Calculated properties

Within r²SCAN+D3(BJ), a 2D form of HfSn2F8 is found to have an ionization potential of 6.73 eV.
A sheet of SnZrO3 in R-3 (3 layers) was studied in rVV10, where its ionization potential equals 5.07 eV.
A (110) slab of tetragonal Cs5HF4 in I4/m, #87 (slab thickness = 13.4 Å) was studied in HSE12s, where its ionization potential equals 3.74 eV.
Within BLYP, a (010) slab of monoclinic VZrS4 in Pc, #7 (slab thickness = 6.0 Å) is found to have an ionization potential of 5.44 eV.
Within HSE03, a 2D form of monoclinic CdAg2P2S6 in C2/c, #15 (number of layers: 1) is found to have an ionization potential of 6.62 eV.
Within HSE, a (11-20) slab of trigonal CuYMgP2 in P3m1, #156 (slab thickness = 12.0 Å) is found to have an ionization potential of 4.26 eV.
A slab model of the (0001) surface of NiBa2F6 (~9 Å thick, indexed on the ordered crystal's axes) was studied in rVV10, where its ionization potential equals 4.36 eV.
The (100) surface of Cu2SiSe3 in Imm2 (11.7 Å film) was studied in GGA-PBEsol, where its ionization potential equals 5.05 eV.
Within TM, a (001) slab of tetragonal MgK2GeSe4 in I-42m, #121 (slab thickness = 10.0 Å) is found to have an ionization potential of 5.13 eV.
Within SG4, a (11-20) film of Cs2KI3 (about 10 Å thick ({110} on the underlying cubic axes)) is found to have an ionization potential of 5.13 eV.
Within GGA-PBEsol, a (001) slab of triclinic SrPS4 in P-1, #2 (slab thickness = 14.9 Å) is found to have an ionization potential of 5.90 eV.
A (100) slab of tetragonal MnSr2O3Cl in P4/nmm, #129 (slab thickness = 7.7 Å) was studied in DFT-LDA, where its ionization potential equals 3.50 eV.
Within r²SCAN+SOC, a (100) slab of tetragonal AlIn2As2Sb in I-4m2, #119 (slab thickness = 8.6 Å) is found to have an ionization potential of 4.88 eV.
A sheet of PtS2Cl2 in C2/m (1 layer) was studied in HSE06+D3, where its ionization potential equals 7.38 eV.
The (001) surface of Hg3ZrSe2Br6 in P21/c (6.8 Å film) was studied in HSE, where its ionization potential equals 6.11 eV.
A (11-20) slab of hexagonal perovskite NiBaO3 (slab thickness = 11.2 Å) was studied in GGA-PBEsol, where its ionization potential equals 4.73 eV.
Re-site Bi (Bi_Re) in a sheet of ReOF2 (1 in every 8 substituted) was studied in r²SCAN (remark: doubtful), where its ionization potential equals 7.01 eV.
Within sX-LDA, a (001) slab of cubic PtPS in P213, #198 (slab thickness = 11.6 Å) (remark: doubtful: this k-mesh is coarse for a metal) is found to have an ionization potential of 5.74 eV.
A (001) slab of monoclinic AuScBaTe3 in P21/m, #11 (slab thickness = 9.6 Å) was studied in HSE, where its ionization potential equals 5.15 eV.
Within GGA-PBEsol, a (100) slab of tetragonal AlMg2NaSe4 in I-42m, #121 (slab thickness = 12.6 Å) is found to have an ionization potential of 5.77 eV.
A (100) slab of orthorhombic ordered AgTe0.5S0.5 in Cmc21, #36 (slab thickness = 11.1 Å) was studied in HSE12s (remark: doubtful: this k-mesh is coarse for a metal), where its ionization potential equals 5.36 eV.
Within DFT-LDA, a (100) slab of tetragonal TiRb2Cl4Br2 in I4/mmm, #139 (slab thickness = 10.7 Å) is found to have an ionization potential of 6.85 eV.
Within r²SCAN+rVV10, a (11-20) slab of rhombohedral PtNiO3 in R-3, #148 (slab thickness = 10.3 Å) (remark: not the ground state) is found to have an ionization potential of 6.45 eV.
A (010) slab of orthorhombic ordered BaSn0.5Ge0.5 in Amm2, #38 (slab thickness = 5.2 Å) was studied in DFT-LDA, where its ionization potential equals 1.20 eV.